Calculated properties

Within r²SCAN+rVV10, RbVCl6 (C2/m) is found to have a distance to the next valence band of 0.01 eV.
Sc2Ni9Al (P4/mmm) was studied in r²SCAN, where its field gradient Vzz (Sc) equals 0.22 ×10²¹ V/m², its field gradient's asymmetry (Sc) equals 0.00, its quadrupole coupling size (Sc) equals 1.15 MHz, its highest NQR line (Sc) equals 0.247 MHz, its field gradient Vzz (Al) equals -0.31 ×10²¹ V/m² and its field gradient's asymmetry (Al) equals 0.00.
RbBaPaSe4 (I4mm) was studied in r²SCAN+rVV10, where its energy above hull equals 45 meV/atom, its cohesive energy equals 4.75 eV/atom, its density equals 5.19 g/cm³ and its formation energy with spin-orbit coupling equals -1.802 eV/atom.
CaAu2InGa (P4/nmm) was studied in r²SCAN, where its field gradient Vzz (Ca) equals 1.06 ×10²¹ V/m², its field gradient's asymmetry (Ca) equals 0.00, its quadrupole coupling size (Ca) equals 1.05 MHz, its highest NQR line (Ca) equals 0.225 MHz, its field gradient Vzz (In) equals -3.93 ×10²¹ V/m² and its field gradient's asymmetry (In) equals 0.00.
CaScBi2 (R-3m) was studied in r²SCAN+rVV10, where its mean Bader basin volume (Ca) equals 15.4 Å³, its mean Bader basin volume (Sc) equals 12.9 Å³ and its mean Bader basin volume (Bi) equals 45.8 Å³.
Mn2CrTe6 (P-31m) was studied in HSE06, where its computed band gap equals 0.0 eV.
CaCoTeO6 (C2) was studied in r²SCAN+U, where its site moments (Co) equals 0.91 μB.
ScCu2 (I4/mmm) was studied in r²SCAN, where its formation energy equals -0.2 eV per atom.
Within r²SCAN, VMoP2 (Imm2) is found to have a colour CIELAB (L*) of 77, a colour CIELAB (a*) of -2, a colour CIELAB (b*) of 8 and a colour CIELAB (C*) of 9.
Within r²SCAN+U, MnInAlF6 (P312) is found to have an energy above hull of 50 meV/atom and a density of 3.58 g/cm³.
π-phase Cr3Ni2N was studied in r²SCAN, where its nearest neighbours (Cr–N) equals 1.99 Å and its nearest neighbours (Ni–Ni) equals 2.36 Å.
Mn2O3F (Imma) was studied in HSE06, where its computed least direct gap equals 1.62 eV.